Simulation summary

DD-PBE0 on HSE06 geometries gives rhodium on a lattice site in Si (0 charge state, S = 1/2, near-C3v symmetry) (remark: sensitive to the k-mesh) a net spin magnetization summed over all Rh sites of 0.21 electrons and a net spin magnetization summed over all Si sites of 0.79 electrons.